DFT results

Ni3Al in Pm-3m, randomly placed interstitial O atoms, 12.0 per 100 lattice sites, begun with parallel moments by r²SCAN on PBEsol geometries (remark: any ferromagnetism of this host is weak, and may not be real; this functional tends to overestimate metals' moments) -> mean absolute local magnetic moment 0.25 μB, highest absolute value of the atom-resolved magnetic moments mi 0.92 μB
Co2Si in Pnma, randomly distributed Co vacancies, defect site fraction 12.0/100 overall, 18% on Co sites, spin-polarized with FM initial guess by r²SCAN on PBEsol geometries (remark: any ferromagnetism of this host is weak, and may not be real; a cell changed shape, which a film might not allow; this functional tends to overestimate metals' moments) -> mean absolute local magnetic moment 0.38 μB, highest absolute value of the atom-resolved magnetic moments mi 1.41 μB
CoSi in P213, randomly placed interstitial O atoms, 6.2 per 100 lattice sites, begun with parallel moments by DFT (PBEsol) -> mean absolute local magnetic moment 0.01 μB, highest absolute value of the atom-resolved magnetic moments mi 0.44 μB
Ni5Al3 in Cmmm, randomly distributed Al vacancies, defect site fraction 6.2/100 overall, 17% on Al sites, spin-polarized with FM initial guess by r²SCAN on PBEsol geometries (remark: this functional tends to overestimate metals' moments) -> mean absolute local magnetic moment 0.01 μB, highest absolute value of the atom-resolved magnetic moments mi 0.65 μB
amorphous-phase Co20Si80, melt-and-quench model, FM starting guess for the moments by LDA on PBEsol geometries (remark: not fully relaxed; a learned potential made the glass) -> average absolute atomic magnetic moment 0.00 μB, peak magnitude of the atomic magnetic moments 0.00 μB